DFT results

Ca2SrB12O21 (No. 6) by DFT-r2SCAN -> shear modulus 126 GPa, Young's modulus E 296 GPa
Pt7Cu6AgCa2O24 (No. 2) by r2SCAN+U -> V/N 11 Å^3/atom
Fe3Sn4 (C2/m) by DFT-r2SCAN -> V/N 19 Å^3/atom
Zn2MgSe3 (No. 36) by HSEsol -> computed E_g^dir 2.82 eV, computed energy gap including spin-orbit interaction 2.68 eV, theoretical density 4.61 g cm⁻³, signed distance to the hull of all other phases (positive above) 18 meV atom⁻¹
In2PbSrGe8N14 (No. 143), (01-12)-oriented surface by DFT-r2SCAN (remark: may be polar) -> surface energy per unit area 1.7 J/m2
Zr4ThCeN8 (No. 38) by DFT-r2SCAN -> formation energy -1.8 eV per atom
Pt2Ru3 (No. 194) by DFT-r2SCAN -> B_0 301 GPa
Ba2Ge3SiO10 (No. 4), carriers: electrons by DFT-HSE06 -> smallest principal electron effective mass (HSE06) 0.48 m0, HSE06 electron effective mass along the heaviest direction 0.51 m0, assured HSE06 electron DOS effective mass 0.48 m0, N_v*K* (electrons, HSE06) 1, assured n-type complexity factor calculated with the HSE06 hybrid functional 1, min[E_CB2(k) − E_CB1(k)] for k near the CBM (HSE06) 0.65 eV
Tb2PtSn (P21/m), (010) surface by RPA, on RPBE's structures -> H adsorption energy (RPA) -0.44 eV, ΔE_ads of CO at the RPA level -1.29 eV, RPA relative adsorption energy E_ad(H) − E_ad(CO) 0.85 eV
Al2SiO4F2 (No. 62), (110)-oriented surface by DFT-r2SCAN -> surface energy per unit area 1.3 J/m2
Co3NiO4 (No. 221) by r2SCAN+U -> magnetic moment 0.0 μ_B/atom
MoYLu3La2Sb2 (No. 38) by DFT-r2SCAN -> theoretical density 7.95 g cm⁻³, signed distance to the hull of all other phases (positive above) 22 meV atom⁻¹, energy of cohesion 4.63 eV per atom, total DOS at the Fermi energy 0.54 per eV per atom
Ta2Cr2S7 (No. 143), (01-11)-oriented surface by DFT-r2SCAN -> surface energy per unit area 0.6 J/m2
HfAlF7 (No. 62), (010)-oriented surface by DFT-r2SCAN -> surface energy per unit area 0.9 J/m2
Al3Ga5F22 (No. 1), (001)-oriented surface by band alignment in G0W0 (on r2SCAN's bands) -> IP (G0W0) 11.45 eV, G0W0 electron affinity of the most stable surface 3.20 eV
SiO2 (C2/m) by r2SCAN+rVV10 -> magnetic moment 0.0 μ_B/atom
Ti4Sr4Ge5O22 (No. 14), (001)-oriented surface by DFT-r2SCAN -> surface energy per unit area 1.2 J/m2
In3LuO6 (No. 147) by DFT-HSE06 -> computed E_g^dir 2.88 eV, computed energy gap including spin-orbit interaction 2.84 eV
TiNiF8 (No. 5) by r2SCAN+rVV10 -> B_0 49 GPa
SiS2 (No. 142), (101)-oriented surface by DFT-r2SCAN -> surface energy per unit area 0.5 J/m2
VAl3O6 (No. 146), ion: Cu, by: interstitial, directions: 1 by HSE06 (on a learned potential's structures, which DFT didn't relax again where its forces were small, with any size correction from that potential's own relaxations, and in HSE06's lattice) -> copper interstitial migration energy along the most favorable pathway (HSE06) 2.48 eV
Heusler AlMnIr2 by DFT-r2SCAN -> V/N 14 Å^3/atom
PdNiTi6 (No. 210) by DFT-r2SCAN -> formation energy -0.3 eV per atom
CdS (No. 194), (0001)-oriented surface by r2SCAN+rVV10 (remark: may be polar) -> surface energy per unit area 0.7 J/m2